Zr2N2Se in P63/mmc, Nb on Zr's site, in the growth that favours it most by r2SCAN with HSE06 band edges (remark: further charges may be stable) -> charge-state +1 formation energy (E_F at the VB maximum) -0.70 eV, charge-state 0 formation energy (E_F at the VB maximum) 0.44 eV
Pd(001) bonded to α-silicon nitride-type Si3N4(10−10) by r2SCAN+rVV10 (remark: this method failed its lab check) -> interfacial work of separation 2.34 J/m^2, work of adhesion (lesser of the work of separation and twice the metal surface energy) 2.34 J/m^2, contact angle θ 83 degrees
orthorhombic NiPd3 in Pmm2, no. 25 by r2SCAN with spin–orbit coupling -> MAE per unit volume 0.61 MJ/m³, magneto-crystalline anisotropy energy E_MCA 0.21 meV per magnetic atom, anisotropy field B_a 3.8 T, magnetic hardness parameter 2.16, theoretical maximum energy product 32 kJ/m³
CrB-type YCo in Cmcm by r2SCAN with spin–orbit coupling -> m_orb(Y) for M ∥ [1 −0.14 0] -0.007 Bohr magnetons, m_orb(Co) for M ∥ [1 −0.14 0] 0.062 Bohr magnetons, μ_orb of Y (spins ∥ c) -0.008 Bohr magnetons
orthorhombic NaIrIn3 in Cmmm, no. 65 by r2SCAN -> main component V_zz of the EFG tensor at Ir -8.03 ×10²¹ V/m², iridium electric field gradient (EFG) asymmetry parameter 0.86
monoclinic Sb4O5Br2 in P2_1/c, no. 14, hole-type charge carriers by r2SCAN with spin–orbit coupling -> highest power factor normalised by the relaxation time at 300 K 12 ×10¹⁰ W/(m K² s), highest power factor normalised by the relaxation time at 600 K 26 ×10¹⁰ W/(m K² s), highest power factor normalised by the relaxation time at 900 K 36 ×10¹⁰ W/(m K² s)
La2RhIrB2N2 in P-4m2, 193Ir Mössbauer spectrum by r2SCAN -> quadrupolar splitting for Ir 8.56 mm/s, main component V_zz of the EFG tensor at Ir 55.5 ×10²¹ V/m², iridium electric field gradient (EFG) asymmetry parameter 0.00
trigonal BaIrV2O8 in P-3, no. 147 by r2SCAN -> absolute value of the nuclear quadrupole coupling constant of iridium 661 MHz, maximum iridium nuclear quadrupole resonance (NQR) frequency 330 MHz
trigonal Na2(NH3)2B12H12 in P-3m1, no. 164, hole-type charge carriers by HSE06 with spin–orbit coupling (remark: The holes are so heavy that they may hop rather than move in bands, which the calculation assumes) -> highest power factor normalised by the relaxation time at 300 K 14 ×10¹⁰ W/(m K² s), highest power factor normalised by the relaxation time at 600 K 14 ×10¹⁰ W/(m K² s), highest power factor normalised by the relaxation time at 900 K 14 ×10¹⁰ W/(m K² s)
CoPd5P in P4/mmm by r2SCAN with spin–orbit coupling -> MAE per unit volume 0.35 MJ/m³, anisotropy field B_a 2.6 T
TiV5Au2 in P-4m2 by r2SCAN -> main component V_zz of the EFG tensor at Au 1.70 ×10²¹ V/m², gold electric field gradient (EFG) asymmetry parameter 0.05
hexagonal SnTaS2 in P6_3/mmc, no. 194 by r2SCAN -> hyperbolic window width 0.63 eV
orthorhombic Ca5Ga2Sb6 in Pbam, no. 55, hydrogen interstitial defect by DD-RSH-CAM -> acceptor level (-/0) above E_v 0.02 eV, acceptor level (-/0) below E_c 0.32 eV
orthorhombic FeSe2(101) on monoclinic Al2O3(100) by r2SCAN+rVV10 with HSE06 band edges -> valence band offset ΔE_v (positive if lower in Al2O3) 2.25 eV, conduction band offset ΔE_c (positive if lower in Al2O3) -2.84 eV
monoclinic InGa2Sb3 in Cc, no. 9, antimony-on-indium antisite defect by DD-RSH-CAM -> double donor level (+/2+) above E_v 0.35 eV, double donor level (+/2+) below E_c 0.39 eV
orthorhombic Ag3PS4(010)/cubic Si(111) interface by r2SCAN+rVV10 -> interfacial work of separation 1.29 J/m^2, interface dipole potential step ΔV 0.59 eV